First-principles data

Q: What does HSE06 on r2SCAN geometries give for an O atom (bonded to 3 Ga; 3.08 Å from the defect) at an O vacancy (charge +2; the missing O was bonded to 1 In, 1 Ga and 1 Zn; nearest metals In at 1.7 Å, Zn at 2.1 Å, Zn at 3.0 Å, Ga at 3.1 Å and Ga at 3.4 Å) in amorphous InGaZnO4 (remark: such values missed their lab check; a learned potential made the glass; includes a lasting rearrangement of the glass)?
A: The quadrupole coupling C_Q of ¹⁷O is 5.82 MHz.